At the RPBE//rev-vdW-DF2 level, the reaction Si2H6* + I* → SiH3SiH2* + HI* on Si-terminated ZrSi2(021) (axes c < a < b) (remark: not checked against measurements; a pose with a barely broken bond is lower) shows a reaction energy with each species adsorbed separately of 0.51 eV.
According to rev-vdW-DF2, surface decomposition of SiHCl2* to SiHCl* + Cl* on the Si termination of tetragonal-phase MoSi2(112) (remark: not checked against measurements) has a reaction energy with each species adsorbed separately of -0.37 eV.
According to optB88-vdW//rev-vdW-DF2, the surface reaction SiHN(C(CH3)(NCH3))(CH3)(ads) → Me-amd(ads) + SiH(ads) on CoSi2(111) (Si termination) (Me-amd: N,N'-dimethylacetamidinate) (remark: not checked against measurements) has a reaction energy with each species adsorbed separately of 0.19 eV.
At the rev-vdW-DF2 level, the reaction Ni(Me-amd)* → Ni* + Me-amd* on Al/Ni-terminated NiAl(110) precovered with 12.8 Al per nm² (0.94 nm² cell, Me-amd: N,N'-dimethylacetamidinate) (remark: this method puts whole depositions too far uphill) shows a reaction energy with each species adsorbed separately of -0.36 eV.
According to rev-vdW-DF2, CCC* dissociation into C2* and C* on the Al/Ir-terminated IrAl(110) surface (remark: not checked against measurements) has a reaction energy with each species adsorbed separately of -0.20 eV.
According to RPBE//rev-vdW-DF2, the elementary step RuO(CHD)* → RuO* + CHD* over Ru(10-11) (chd: 1,3-cyclohexadiene) (remark: this method puts whole depositions too far uphill) has a reaction energy with each species adsorbed separately of 0.10 eV.
According to optB88-vdW//rev-vdW-DF2, the H-transfer step from adsorbed HN(CH3)2 to the Mo(110) surface, HN(CH3)2* → N(CH3)2* + H* (remark: not checked against measurements) has a reaction energy with each species adsorbed separately of -0.72 eV.
According to rev-vdW-DF2//r2SCAN+rVV10, the reaction [C4H9O3P]H* + Ru(EtCp)2 → [C4H9O3P]Ru(EtCp)* + EtCpH (Ru(EtCp)2 = bis(ethylcyclopentadienyl)ruthenium) at a full inhibitor layer of butylphosphonic acid (bound by BuPO3H2 + OH* → PC4H10O3* + H2O; 4.7 per nm²), less one molecule per cell, on amorphous Ta2O5 surface with an OH density of 4.7 nm⁻² (1.27 nm² periodic slab model) (remark: not checked against measurements; one patch of a glass that a learned potential made; the reference layer relaxed to a lower form; the separated products may be too high; the slab has a lower form) has a reaction energy from the separated reactants to the separated products of 1.89 eV.
According to r2SCAN+rVV10//rev-vdW-DF2, surface decomposition of Rh(C2H4)* to Rh* + C2H4* over Rh(111) (remark: this method puts whole depositions too far uphill; the slab's lower magnetic state isn't used) has a reaction energy with each species adsorbed separately of 0.32 eV.
According to optB88-vdW//r2SCAN+rVV10, the reaction Zr(NMe2)4 → Zr(NMe2)3* + NMe2* (Zr(NMe2)4 = tetrakis(dimethylamido)zirconium) at a full inhibitor layer of acetic acid (bound by AcOH → C2H3O2* + ½ H2; 6.7 per nm²), less one molecule per cell, on bare copper(111) (1.48 nm² periodic slab model) (remark: not checked against measurements; the inhibitors move aside, over an unknown barrier) has an energy of the adsorbed products relative to the separated reactants of -1.31 eV.
According to r2SCAN+rVV10//rev-vdW-DF2, the reaction N(CH3)2* → CH3NCH2* + H* on Si-terminated MnP-type RhSi(011) (axes b < a < c) (remark: not checked against measurements) has a reaction energy with each species adsorbed separately of 0.54 eV.
At the rev-vdW-DF2 on r2SCAN+rVV10 geometries level, the reaction Si-CH3 + CH3OH → Si-OCH3 + CH4 of one molecule with one Si-CH3 bond in amorphous organosilicate dielectric (SiCOH) averaging 0.67 methyl groups per silicon atom (simulated as Si27C18O45H54) (at one 1.84 Å bond picked for a low transition state and for a low product, with the attacked Si bonded to 3 O and 1 C, and the leaving C to 3 H and 1 Si at angles of 109°, 112° and 112° to the bond) (remark: the same calculation in r2SCAN+rVV10 missed its lab check on reaction energies; the glass is a bond-switching model) shows an E(reacted glass) + E(gas-phase by-product) − E(pristine glass) − E(gas-phase reactant) of -1.35 eV.
According to r2SCAN+rVV10, the reaction Si-Si + HF → Si-F + H-Si of one molecule with one Si-Si bond in silicon (amorphous, hydrogenated, 10 at.% H, cell formula H12Si108) (2 typical bonds, averaged) (remark: this method missed its lab check on reaction energies; a learned potential made the glass; some cells of the glass have a lower form; many such bonds gave no path) has an E(product) − E(empty glass) − E(free molecule) of -0.18 eV.
According to r2SCAN+rVV10//rev-vdW-DF2, the H-transfer step from adsorbed CHCH2CCCHCHC to the Ir(211) surface, CHCH2CCCHCHC* → CHCHCCCHCHC* + H* (remark: not checked against measurements) has a reaction energy with each species adsorbed separately of -0.43 eV.
According to RPBE//r2SCAN+rVV10, the etch step CH3F(g) → CH3 (on 1 Si) + F (on 1 Si) (CH3F breaking its C-F bond) on bare 4H-SiC(11-20) (1.07 nm² cell) (remark: not checked against measurements; its electronic state is in doubt) has an energy of the product relative to the separated reactants of -2.25 eV.
At the rev-vdW-DF2 level, ligand dissociation (Al(N(CH3)2)3F* → Al(N(CH3)2)2F* + N(CH3)2*) on the Al termination of Al3Ta(110) (remark: this method puts whole depositions too far uphill) shows a reaction energy with each species adsorbed separately of -0.95 eV.
At the rev-vdW-DF2 level, SiBrN(CH3)2* dissociation to N(CH3)2* + SiBr* on TaSi2(10-12)-Si (remark: not checked against measurements) shows a reaction energy with each species adsorbed separately of -0.21 eV.
At the rev-vdW-DF2 level, the Cl-transfer step from adsorbed AlHCl to the Ni(111) surface, AlHCl* → AlH* + Cl* (remark: this method puts whole depositions too far uphill) shows a reaction energy with each species adsorbed separately of -0.22 eV.
According to r2SCAN+rVV10//rev-vdW-DF2, the reaction Sc(acac)2* → Sc(CH3C(O)CHC(CH2)O)(acac)* + H* on Al/Sc-terminated Al3Sc(111) (acac: acetylacetonate) (remark: this method puts whole depositions too far uphill) has a reaction energy with each species adsorbed separately of -0.15 eV.
At the optB88-vdW//rev-vdW-DF2 level, BH2N(CH3)2* → N(CH3)2* + BH2* on W(110) (remark: not checked against measurements) shows a reaction energy with each species adsorbed separately of 0.37 eV.
At the rev-vdW-DF2//r2SCAN+rVV10 level, the reaction O-H* + HfCp2Cl2 → O-Hf(C5H5)2Cl* + HCl (HfCp2Cl2 = dichlorobis(cyclopentadienyl)hafnium) on β-Si3N4(0001) surface with OH and NH densities of 6.0 and 6.0 nm⁻², respectively (1.50 nm² periodic slab model) (remark: not checked against measurements; the slab has a lower form) shows an energy of the adsorbed products relative to the separated reactants of -0.16 eV, a reaction energy from the separated reactants to the separated products of 0.18 eV, a reaction energy from the separated reactants to the separated products, with the surface annealed of -0.19 eV and an energy required to desorb the gaseous product of 0.35 eV.
At the PBE0-D3(BJ) on r2SCAN+rVV10 geometries level, the reaction Al-O + H2O → Al-OH + H-O of one molecule with one Al-O bond in non-crystalline Zr2Al2O7 (3 typical bonds, averaged) (remark: the same calculation in r2SCAN+rVV10 missed its lab check on reaction energies; a learned potential made the glass; the search is unsure in glasses with a metal; many such bonds gave no path; at some sites the attacked bond doesn't fully break) shows an E(product) − E(empty glass) − E(free molecule) of 0.62 eV.
At the r2SCAN+rVV10 level, the reaction Ru(tmm)(CO)3 → Ru(tmm)(CO)2* + CO (Ru(tmm)(CO)3 = tricarbonyl(trimethylenemethane)ruthenium) on hydroxylated m-ZrO2(-111) with 4.5 × 10¹⁴ bridging OH/cm² (1.33 nm² periodic slab model) (remark: not checked against measurements) shows an energy of the adsorbed products relative to the separated reactants of 0.33 eV, a reaction energy from the separated reactants to the separated products of 0.45 eV and an energy required to desorb the gaseous product of 0.12 eV.
According to rev-vdW-DF2, the reaction Al(N(CH3)2)2(Cp)* → Al(N(CH3)2)(Cp)* + N(CH3)2* on Al-terminated θ-CuAl2(001) (remark: this method puts whole depositions too far uphill) has a reaction energy with each species adsorbed separately of -0.01 eV.